TiMnTe4 (C2/m, no. 12) by PBEsol+DMFT => largest local d moment surviving at long times in the paramagnet 3.392 μB, largest instantaneous d-shell magnetic moment 3.577 μB
TaCo4Au (F-43m, no. 216) by PBEsol+DMFT => largest local d moment surviving at long times in the paramagnet 0.466 μB, largest instantaneous d-shell magnetic moment 1.494 μB, quasiparticle mass enhancement factor m*/mb 1.745
La2Cu2O5 (Pbam, no. 55) by PBEsol+DMFT => largest local d moment surviving at long times in the paramagnet 0.777 μB, largest instantaneous d-shell magnetic moment 0.920 μB
LuCoGe3 (I4mm, no. 107) by PBEsol+DMFT => largest local d moment surviving at long times in the paramagnet 0.064 μB, largest instantaneous d-shell magnetic moment 1.337 μB, quasiparticle mass enhancement factor m*/mb 1.103
BaLaNiSbO6 (Cm), on the lattice of BaLaNiBiO6 by PBEsol+DMFT => largest local d moment surviving at long times in the paramagnet 1.871 μB, largest instantaneous d-shell magnetic moment 1.909 μB
TaIrCo4 (F-43m, no. 216) by PBEsol+DMFT => largest local d moment surviving at long times in the paramagnet 0.549 μB, largest instantaneous d-shell magnetic moment 1.526 μB, quasiparticle mass enhancement factor m*/mb 1.736
RuIrCo (P3m1, no. 156) by PBEsol+DMFT => largest local d moment surviving at long times in the paramagnet 0.649 μB, largest instantaneous d-shell magnetic moment 1.603 μB, quasiparticle mass enhancement factor m*/mb 1.714
AuPd2In2 (I4mm, no. 107), in the unit cell of AuCu2In2 by PBEsol+DMFT => largest local d moment surviving at long times in the paramagnet 0.015 μB, largest instantaneous d-shell magnetic moment 0.636 μB, quasiparticle mass enhancement factor m*/mb 1.016
MnRh5Cu2 (I4/mmm, no. 139), +1.6% (100) biaxial strain by PBEsol+DMFT => largest local d moment surviving at long times in the paramagnet 3.350 μB, largest instantaneous d-shell magnetic moment 3.595 μB
Zn2Ni12CuAg (Cmmm, no. 65), -1.5% (001) biaxial strain by PBEsol+DMFT => largest local d moment surviving at long times in the paramagnet 0.257 μB, largest instantaneous d-shell magnetic moment 1.014 μB, quasiparticle mass enhancement factor m*/mb 2.091
Mo2SnC (R3m, no. 160) by PBEsol+DMFT => largest local d moment surviving at long times in the paramagnet 0.130 μB, largest instantaneous d-shell magnetic moment 1.755 μB, quasiparticle mass enhancement factor m*/mb 1.111
Co4Ni3Ag (P2/m, no. 10) by PBEsol+DMFT => largest local d moment surviving at long times in the paramagnet 1.139 μB, largest instantaneous d-shell magnetic moment 1.712 μB, quasiparticle mass enhancement factor m*/mb 2.730
TiS (P-6m2, no. 187) by PBEsol+DMFT => largest local d moment surviving at long times in the paramagnet 0.041 μB, largest instantaneous d-shell magnetic moment 1.580 μB, quasiparticle mass enhancement factor m*/mb 1.198
Sr3TiFe2O9 (P4/mmm, no. 123) by PBEsol+DMFT => largest local d moment surviving at long times in the paramagnet 3.740 μB, largest instantaneous d-shell magnetic moment 3.902 μB
RhNi3Cu4 (I4/mmm, no. 139), pressure: 15 GPa by PBEsol+DMFT => largest local d moment surviving at long times in the paramagnet 0.325 μB, largest instantaneous d-shell magnetic moment 1.128 μB, quasiparticle mass enhancement factor m*/mb 1.753
TaCo (Pm-3m, no. 221), (001) plane strained biaxially by -3%, remaining dimensions unchanged by PBEsol+DMFT (remark: not the ground state) => largest local d moment surviving at long times in the paramagnet 0.535 μB, largest instantaneous d-shell magnetic moment 1.502 μB, quasiparticle mass enhancement factor m*/mb 1.643
FeTi2Si2 (Immm), +3% shear strain between [001] and [010] by PBEsol+DMFT => largest local d moment surviving at long times in the paramagnet 0.335 μB, largest instantaneous d-shell magnetic moment 1.749 μB, quasiparticle mass enhancement factor m*/mb 1.314
Rh2Co (C2/m) by PBEsol+DMFT => largest local d moment surviving at long times in the paramagnet 1.045 μB, largest instantaneous d-shell magnetic moment 1.766 μB, quasiparticle mass enhancement factor m*/mb 1.981
1T-NbTe2 (P-3m1) by PBEsol+DMFT => largest local d moment surviving at long times in the paramagnet 0.231 μB, largest instantaneous d-shell magnetic moment 1.773 μB, quasiparticle mass enhancement factor m*/mb 1.153
CoPt3Al12 (P4/mmm, no. 123), -2.25% (001) biaxial strain by PBEsol+DMFT => largest local d moment surviving at long times in the paramagnet 0.153 μB, largest instantaneous d-shell magnetic moment 1.364 μB, quasiparticle mass enhancement factor m*/mb 1.060
Mn3Ge (P63/mmc, no. 194), pressure: 16 GPa by PBEsol+DMFT => largest local d moment surviving at long times in the paramagnet 1.190 μB, largest instantaneous d-shell magnetic moment 2.239 μB, quasiparticle mass enhancement factor m*/mb 2.766
ordered TiBr2.5Cl0.5 (Amm2, no. 38) by PBEsol+DMFT => largest local d moment surviving at long times in the paramagnet 0.552 μB, largest instantaneous d-shell magnetic moment 1.451 μB, quasiparticle mass enhancement factor m*/mb 1.646
Y2AlCo3 (R-3m) by PBEsol+DMFT => largest local d moment surviving at long times in the paramagnet 0.234 μB, largest instantaneous d-shell magnetic moment 1.437 μB, quasiparticle mass enhancement factor m*/mb 1.423
Ni2CoPb (F-43m) by PBEsol+DMFT => largest local d moment surviving at long times in the paramagnet 0.665 μB, largest instantaneous d-shell magnetic moment 1.488 μB, quasiparticle mass enhancement factor m*/mb 2.010